Computed values

* the 180° domain wall on (100) in polar orthorhombic (Pca21) ZrO2, with the tetragonal pattern kept and the polar layers shifted by half a cell, strained across the polar axis by 0% along a and +3% along b: HSE06 on r²SCAN+rVV10 geometries (remark: not checked against measurements) wall energy 249.7 mJ/m²
* 180° domain wall on the (010) plane of Pca2_1 Hf₀.₅Zr₀.₅O₂, with the tetragonal pattern reversed and the polar layers in register, which is locally Pbca, cations ordered in planes that alternate along c, at +2% biaxial strain across the polar axis: r²SCAN (remark: not checked against measurements) wall energy 36 mJ/m², barrier for the whole wall to move one step (with oxygen crossing the cation plane) 245.8 mJ/m², change in polarization across the wall (with oxygen crossing the cation plane) 145.3 μC/cm²
* 180° domain wall on the (010) plane of Pca2_1 HfO₂, with the tetragonal pattern reversed and the polar layers shifted by half a cell, at +1% biaxial strain across the polar axis: GGA-PBEsol (remark: not checked against measurements; the cell's two walls differ) wall energy 354.6 mJ/m², barrier for the whole wall to move one step (with oxygen staying in its cation tetrahedron) 553.1 mJ/m²